{"compound": "Sr-doped polar orthorhombic HfO2 (Pca2₁) with Sr on 6.25% of cation sites and charge-compensating vacancies on 3.12% of O sites", "system": "single-domain (001) epitaxial film at +2% in-plane biaxial strain, single Hf30Sr2O62 SQS, 1 ∥ long axis, 3 ∥ polarization defined relative to the fluorite phase", "method": "r²SCAN+rVV10", "remark": "not checked against measurements", "piezoelectric coefficient e33 [C/m2]": -1.99, "piezoelectric coefficient e31 [C/m2]": -2.71, "piezoelectric coefficient e32 [C/m2]": -2.05, "piezoelectric coefficient e15 [C/m2]": -0.72, "piezoelectric coefficient e24 [C/m2]": 0.25}
{"compound": "wurtzite GaN with In on 8.33% of the cation sites", "system": "(0001) film at 0% biaxial strain, one quasi-random Ga44In4N48 cell, single domain", "method": "DFT-LDA", "remark": "not checked against measurements", "piezoelectric coefficient e33 [C/m2]": 0.86, "piezoelectric coefficient e31 [C/m2]": -0.48, "piezoelectric coefficient e15 [C/m2]": -0.33, "piezoelectric modulus e31,f of a laterally clamped film [C/m2]": -0.71}
{"compound": "wurtzite GaN with Y on 8.33% of the cation sites", "system": "(0001) film at +3% biaxial strain, one quasi-random Ga44Y4N48 cell, single domain", "method": "r2SCAN meta-GGA", "remark": "not checked against measurements", "piezoelectric coefficient e33 [C/m2]": 1.47, "piezoelectric coefficient e31 [C/m2]": -0.20, "piezoelectric coefficient e15 [C/m2]": -0.11, "piezoelectric modulus e31,f of a laterally clamped film [C/m2]": -0.66}
{"compound": "Mg/Zr co-substituted wurtzite GaN with cation-site fractions of 16.7% Mg and 16.7% Zr", "system": "(0001) film, -2% epitaxial strain, one Ga32Mg8Zr8N48 SQS supercell, single-domain state", "method": "DFT (PBEsol)", "remark": "not checked against measurements", "piezoelectric coefficient e33 [C/m2]": 1.19, "piezoelectric coefficient e31 [C/m2]": -0.64, "piezoelectric coefficient e15 [C/m2]": -0.42, "piezoelectric modulus e31,f of a laterally clamped film [C/m2]": -1.13}
{"compound": "Sc-doped wurtzite AlN with Sc on 25% of cation sites", "system": "(0001) film, +1% epitaxial strain, one Al36Sc12N48 SQS supercell, single-domain state", "method": "r2SCAN meta-GGA", "remark": "not checked against measurements", "piezoelectric coefficient e33 [C/m2]": 2.48, "piezoelectric coefficient e31 [C/m2]": -0.66, "piezoelectric coefficient e15 [C/m2]": -0.18, "piezoelectric modulus e31,f of a laterally clamped film [C/m2]": -2.03}
{"compound": "Sc-doped polar orthorhombic Hf0.5Zr0.5O2 (Pca2₁) with Sc on 6.25% of cation sites and charge-compensating vacancies on 1.56% of O sites", "system": "single-domain (111) epitaxial film at +2% in-plane biaxial strain, single Hf15Zr15Sc2O63 SQS, 1 ∥ long axis, 3 ∥ polarization defined relative to the fluorite phase", "method": "DFT (PBEsol)", "remark": "not checked against measurements", "piezoelectric coefficient e33 [C/m2]": -1.19, "piezoelectric coefficient e31 [C/m2]": -2.16, "piezoelectric coefficient e32 [C/m2]": -1.71, "piezoelectric coefficient e15 [C/m2]": -0.33, "piezoelectric coefficient e24 [C/m2]": 0.77}
{"compound": "In-doped wurtzite AlN with In on 8.33% of cation sites", "system": "(0001) film, -3% epitaxial strain, one Al44In4N48 SQS supercell, single-domain state", "method": "r²SCAN+rVV10", "remark": "not checked against measurements", "piezoelectric coefficient e33 [C/m2]": 0.97, "piezoelectric coefficient e31 [C/m2]": -0.77, "piezoelectric coefficient e15 [C/m2]": -0.55, "piezoelectric modulus e31,f of a laterally clamped film [C/m2]": -1.01}
{"compound": "Ga-doped polar orthorhombic Hf0.5Zr0.5O2 (Pca2₁) with Ga on 12.5% of cation sites and charge-compensating vacancies on 3.12% of O sites", "system": "single-domain (001) epitaxial film at 0% in-plane biaxial strain, single Hf14Zr14Ga4O62 SQS, 1 ∥ long axis, 3 ∥ polarization defined relative to the fluorite phase", "method": "r²SCAN+rVV10", "remark": "not checked against measurements", "piezoelectric coefficient e33 [C/m2]": -1.28, "piezoelectric coefficient e31 [C/m2]": -1.39, "piezoelectric coefficient e32 [C/m2]": -1.50, "piezoelectric coefficient e15 [C/m2]": -0.16, "piezoelectric coefficient e24 [C/m2]": 0.59}
{"compound": "Li/Sc co-substituted wurtzite ZnO with cation-site fractions of 8.33% Li and 8.33% Sc", "system": "zero stress, single Zn40Li4Sc4O48 SQS, monodomain state", "method": "r²SCAN+rVV10", "remark": "not checked against measurements", "piezoelectric coefficient e33 [C/m2]": 1.40, "piezoelectric coefficient e31 [C/m2]": -0.71, "piezoelectric coefficient e15 [C/m2]": -0.46, "piezoelectric modulus e31,f of a laterally clamped film [C/m2]": -1.62}
{"compound": "Ba-doped polar orthorhombic ZrO2 (Pca2₁) with Ba on 3.12% of cation sites and charge-compensating vacancies on 1.56% of O sites", "system": "single-domain (111) epitaxial film at +1% in-plane biaxial strain, single Zr31BaO63 SQS, 1 ∥ long axis, 3 ∥ polarization defined relative to the fluorite phase", "method": "r²SCAN+rVV10", "remark": "not checked against measurements", "piezoelectric coefficient e33 [C/m2]": -1.50, "piezoelectric coefficient e31 [C/m2]": -1.93, "piezoelectric coefficient e32 [C/m2]": -2.06, "piezoelectric coefficient e15 [C/m2]": -0.34, "piezoelectric coefficient e24 [C/m2]": 0.63}
{"compound": "wurtzite GaN with Sc on 8.33% of the cation sites", "system": "(0001) film at -1% biaxial strain, one quasi-random Ga44Sc4N48 cell, single domain", "method": "r2SCAN meta-GGA", "remark": "not checked against measurements", "piezoelectric coefficient e33 [C/m2]": 0.76, "piezoelectric coefficient e31 [C/m2]": -0.52, "piezoelectric coefficient e15 [C/m2]": -0.33, "piezoelectric modulus e31,f of a laterally clamped film [C/m2]": -0.74}
{"compound": "La-doped polar orthorhombic HfO2 (Pca2₁) with La on 6.25% of cation sites and charge-compensating vacancies on 1.56% of O sites", "system": "stress-free, one Hf30La2O63 SQS, monodomain, 1 = long axis, 3 = polarization direction with fluorite as the nonpolar reference", "method": "HSE06 hybrid DFT", "remark": "not checked against measurements", "piezoelectric coefficient e33 [C/m2]": -1.37, "piezoelectric coefficient e31 [C/m2]": -1.96, "piezoelectric coefficient e32 [C/m2]": -1.50, "piezoelectric coefficient e15 [C/m2]": -0.42, "piezoelectric coefficient e24 [C/m2]": 0.46}